First-principles data

Crystal & Space group & System & Theory & Remark & Result \\
\hline
MoLa₆O₁₂ & R-3, #148 & - & r2SCAN meta-GGA & - & energy of formation -3.44 eV/atom \\
Cu₄Pt₃ & I4/mmm, #139 & (101) slab, 8.2 Å slab & HSEsol & doubtful: it includes the strain energy of another functional's geometry & surface energy 2.08 J/m2 \\